Computed values

Task: estimate the PBEsol result for 2H-barium nickelate.
Answer: single-crystal elastic constant C44 0.42 GPa and Poisson's ratio (Voigt–Reuss–Hill average) 0.400

Q: What does HSE06 give for Al2Si2SO5 (Cm)?
A: The polycrystalline shear modulus in the Voigt-Reuss-Hill approximation is 83.45 GPa, the isotropic Young's modulus in the Voigt–Reuss–Hill (VRH) scheme is 209.6 GPa, the E$_{mix}$ (ref. AlSiO$_{3}$ and AlSiS$_{3}$, both P$\bar{3}$1m) is 76.41 meV/atom, the Poisson's ratio (Voigt–Reuss–Hill average) is 0.256, the polycrystalline longitudinal elastic wave velocity v$_{l}$ is 8.992 km s⁻¹ and the v$_{t}$ (polycrystal) is 5.152 km s⁻¹.

Task: estimate the r2SCAN result for MgZrO3 (I4/mcm).
Answer: heat of formation -3.05 eV/atom

Task: estimate the TM result for Ca$_{3}$Mg$_{2}$Al intermetallic (#65).
Answer: average DOS within approximately ±0.4 eV of the Fermi level 0.719 states/eV per atom

Q: What does PBEsol give for Ir$_{2}$Cu$_{2}$S$_{5}$O (#1) (remark: doubtful: the cell and its end members may not have kept one structure)?
A: The E$_{mix}$ (ref. IrCuO$_{3}$ and IrCuS$_{3}$, both C2/m) is 50.44 meV/atom.

Q: What does HSE06 give for the (11$\bar{2}$0) face of AgIn$_{3}$ intermetallic (#187) (thickness t = 8.1 Å) (remark: doubtful: it includes the strain energy of another functional's geometry)?
A: The surface formation energy is 0.34 J/m2.

Task: estimate the HSE06 result for a (10-10) film of Y6GaAs2 (about 14 Å thick (on the ordered crystal's own axes), with La for the outermost Y).
Answer: average DOS within approximately ±0.2 eV of the Fermi level 0.792 states/eV per atom

Task: estimate the r2SCAN result for the $\mathrm{Cs_{K}}$ defect in K$_{2}$H$_{2}$FeOF$_{5}$ (#15) (substitution level 1/8).
Answer: length of lattice vector a 9.797 angstrom, b 7.864 angstrom, unit cell dimension c 7.980 angstrom, average distance from the impurity site to the 7 nearest atoms 2.961 angstrom and per-atom volume change ΔV/V$_{0}$ 2.674 %